First-principles data

Compound & Space group & Method & Result \\
\hline
BiP₂O₆ & #63 & DFT-r2SCAN & partial DOS of Bi 6s states at E_F per eV and Bi atom 0.032; partial DOS of Bi 6p states at E_F per eV and Bi atom 0.30; partial DOS of P 3p states at E_F per eV and P atom 0.003; partial DOS of O 2p states at E_F per eV and O atom 0.011 \\
Zr₂FeLaN₄ & #63 & DFT-r2SCAN & partial DOS of La 5d states at E_F per eV and La atom 0.16; partial DOS of La 4f states at E_F per eV and La atom 0.092; partial DOS of Fe 3d states at E_F per eV and Fe atom 1.60; partial DOS of Zr 4d states at E_F per eV and Zr atom 0.36; partial DOS of N 2p states at E_F per eV and N atom 0.16 \\
NbTi₂C & #166 & DFT-r2SCAN & partial DOS of Ti 3d states at E_F per eV and Ti atom 1.14; partial DOS of Nb 4d states at E_F per eV and Nb atom 1.21; partial DOS of C 2p states at E_F per eV and C atom 0.10 \\
Sn₄CuNi & #123 & DFT-r2SCAN & partial DOS of Ni 3d states at E_F per eV and Ni atom 0.48; partial DOS of Cu 3d states at E_F per eV and Cu atom 0.099; partial DOS of Sn 5s states at E_F per eV and Sn atom 0.11; partial DOS of Sn 5p states at E_F per eV and Sn atom 0.26 \\
CaMg2Rh & Pnma & DFT-r2SCAN & partial DOS of Ca 3d states at E_F per eV and Ca atom 0.39; partial DOS of Rh 4d states at E_F per eV and Rh atom 0.37 \\
Bi₃SnPt₄Ba₂ & #115 & r2SCAN+rVV10 & partial DOS of Ba 5d states at E_F per eV and Ba atom 0.53; partial DOS of Pt 5d states at E_F per eV and Pt atom 0.39; partial DOS of Sn 5s states at E_F per eV and Sn atom 0.12; partial DOS of Sn 5p states at E_F per eV and Sn atom 0.49; partial DOS of Bi 6s states at E_F per eV and Bi atom 0.067; partial DOS of Bi 6p states at E_F per eV and Bi atom 0.53 \\
NiCoY₃ & #12 & DFT-r2SCAN & partial DOS of Y 4d states at E_F per eV and Y atom 0.82; partial DOS of Co 3d states at E_F per eV and Co atom 0.44; partial DOS of Ni 3d states at E_F per eV and Ni atom 0.31 \\
Al₃ZnTi₂ & #65 & DFT-r2SCAN & partial DOS of Ti 3d states at E_F per eV and Ti atom 1.05; partial DOS of Zn 3d states at E_F per eV and Zn atom 0.018; partial DOS of Al 3p states at E_F per eV and Al atom 0.15 \\